Simulation summary

Nb3SBr3Cl4 [P3m1]; r²SCAN+rVV10; principal component of the electric field gradient at the niobium site -10.3 ×10²¹ V/m²; quadrupole asymmetry parameter for niobium 0.01; absolute value of the nuclear quadrupole coupling constant of niobium 79.6 MHz; position of the highest-frequency peak in the niobium NQR spectrum 13.3 MHz; principal component of the electric field gradient at the sulfur site -1.79 ×10²¹ V/m²; quadrupole asymmetry parameter for sulfur 0.00
Ag3SbF12 [P-1, triclinic]; r2SCAN; principal component of the electric field gradient at the antimony site -5.61 ×10²¹ V/m²; quadrupole asymmetry parameter for antimony 0.53; absolute value of the nuclear quadrupole coupling constant of antimony 73.7 MHz; position of the highest-frequency peak in the antimony NQR spectrum 21.1 MHz
ScIrGaAl4 [P4/mmm, tetragonal]; r2SCAN; principal component of the electric field gradient at the scandium site -1.02 ×10²¹ V/m²; quadrupole asymmetry parameter for scandium 0.00; absolute value of the nuclear quadrupole coupling constant of scandium 5.43 MHz; position of the highest-frequency peak in the scandium NQR spectrum 1.16 MHz; principal component of the electric field gradient at the gallium site 2.33 ×10²¹ V/m²; quadrupole asymmetry parameter for gallium 0.00
CrCoRh [Cmcm]; r2SCAN; principal component of the electric field gradient at the chromium site 0.79 ×10²¹ V/m²; quadrupole asymmetry parameter for chromium 0.94; absolute value of the nuclear quadrupole coupling constant of chromium 2.88 MHz; position of the highest-frequency peak in the chromium NQR spectrum 1.64 MHz; principal component of the electric field gradient at the cobalt site 1.46 ×10²¹ V/m²; quadrupole asymmetry parameter for cobalt 0.32
SmPdSb2 [P4/nmm]; r2SCAN; principal component of the electric field gradient at the palladium site 3.08 ×10²¹ V/m²; quadrupole asymmetry parameter for palladium 0.00; absolute value of the nuclear quadrupole coupling constant of palladium 49.1 MHz; position of the highest-frequency peak in the palladium NQR spectrum 14.7 MHz
ScMg2Ge [P4/mmm, tetragonal]; r2SCAN; principal component of the electric field gradient at the scandium site 0.11 ×10²¹ V/m²; quadrupole asymmetry parameter for scandium 0.00; absolute value of the nuclear quadrupole coupling constant of scandium 0.577 MHz; position of the highest-frequency peak in the scandium NQR spectrum 0.124 MHz; principal component of the electric field gradient at the magnesium site -1.39 ×10²¹ V/m²; quadrupole asymmetry parameter for magnesium 0.51
Y2RhIn [P4/mmm, tetragonal]; r2SCAN; principal component of the electric field gradient at the yttrium site 0.48 ×10²¹ V/m²; quadrupole asymmetry parameter for yttrium 0.00; principal component of the electric field gradient at the rhodium site 1.76 ×10²¹ V/m²; quadrupole asymmetry parameter for rhodium 0.00; principal component of the electric field gradient at the indium site -8.11 ×10²¹ V/m²; quadrupole asymmetry parameter for indium 0.00
TiTaTe4 [C2/m, monoclinic]; r²SCAN+rVV10; principal component of the electric field gradient at the titanium site -3.56 ×10²¹ V/m²; quadrupole asymmetry parameter for titanium 0.16; absolute value of the nuclear quadrupole coupling constant of titanium 21.3 MHz; position of the highest-frequency peak in the titanium NQR spectrum 4.55 MHz; principal component of the electric field gradient at the tantalum site -17.7 ×10²¹ V/m²; quadrupole asymmetry parameter for tantalum 0.21